{"compound": "Ga2TaSbO8", "space_group": "Cmmm, No. 65", "method": "DFT-r2SCAN", "shear modulus [GPa]": 110, "elastic modulus (E) [GPa]": 283, "transverse contraction ratio": 0.28, "mass density [g/cm³]": 7.29, "modulus of hydrostatic compression [GPa]": 209, "universal anisotropy index A^U": 1.5}